Simulation summary

Compound & Symmetry & System & Functional & Remark & Result \\
\hline
Cs₂NaGdHF₅ & #107 & (112) face & r²SCAN & - & surface energy 0.4 J/m² \\
LiBC & #194 & - & r²SCAN & - & mean atomic volume 8 Å3/atom \\
Zr₂WRe₃ & #166 & (123̄2) face & r²SCAN & - & surface energy 3.1 J/m² \\
YIrO4 & P21/c & - & r²SCAN+rVV10 & - & density 7.96 g cm⁻³; energy above the convex hull of competing phases 12 meV per atom; E_coh per atom 6.04 eV atom⁻¹ \\
ordered In₀.₅Al₀.₅Br₂ & #52 & (101) face & r²SCAN & - & surface energy 0.1 J/m² \\
Hg₅In₂S₈ & #119 & (100) face & r²SCAN+rVV10 & - & surface energy 0.5 J/m² \\
BiFeO₄ & #13 & - & r²SCAN+U & - & energy above the convex hull of competing phases 33 meV per atom \\
SrLa₁₂Sn₂TcO₂₄ & #146 & - & r²SCAN & the magnetic order is undecided & net magnetic moment μ 0.1 μB/atom \\
Ni₃Ge₂ & #166 & - & r²SCAN & - & net magnetic moment μ 0.0 μB/atom \\
HfTi2N3 & Cmmm & - & r²SCAN & - & mean atomic volume 10 Å3/atom \\
Cd5ZnO6 & C2/m & (10-1) surface & r²SCAN & - & surface energy 0.7 J/m² \\
Ti₅Mo₃ & #25 & - & r²SCAN & - & mean atomic volume 16 Å3/atom \\
BiSb₄Te₂ & #166 & face: (0 0 1) & r²SCAN+D4 & - & surface energy weighted by Wulff facet area fractions 0.34 J/m²; percentage of total facet area from the dominant form in the equilibrium morphology 36 %; flatness of the equilibrium crystal habit 1.33; elongation of the equilibrium crystal shape 1; equilibrium morphology sphericity 0.93; E_form (5 nm NP) 0.011 eV atom⁻¹ \\
CdBeSiS₄ & #82 & - & r²SCAN+rVV10 & - & shear modulus G 29 GPa; Young's modulus 75 GPa \\
Ti2SnN & Pmmn & - & r²SCAN & - & density 6.27 g cm⁻³; E_coh per atom 5.42 eV atom⁻¹; DOS(E_F) 0.55 per eV per atom \\
GeTa₂O₆ & #15 & - & r²SCAN+rVV10 & - & density 7.87 g cm⁻³; energy above the convex hull of competing phases 25 meV per atom; E_coh per atom 6.93 eV atom⁻¹ \\
Zr₂Ag₂Al & #99 & - & r²SCAN & - & mean atomic volume 19 Å3/atom \\
BiIrSe & #198 & (110) face & r²SCAN & - & surface energy 1.2 J/m² \\
NaNi₂GaO₆ & #25 & (010) face, no spin & r²SCAN+U+rVV10 & may be polar & surface energy 0.5 J/m² \\
LiPt₅Cu₃ & #164 & - & GGA-PBEsol & - & bulk modulus 213 GPa \\
In₃GaSnSe₃S & #205 & - & r²SCAN+rVV10 & - & density 5.45 g cm⁻³; energy above the convex hull of competing phases 14 meV per atom; E_coh per atom 3.44 eV atom⁻¹ \\
Mo₃B₂S₉ & #189 & - & HSE & - & calculated smallest direct gap 1.73 eV; calculated band gap with SOC 1.72 eV \\
LaYTeO₆ & #19 & - & HSE & - & calculated smallest direct gap 5.00 eV \\
CdBeS₂ & #33 & (120) face & r²SCAN & - & surface energy 0.5 J/m² \\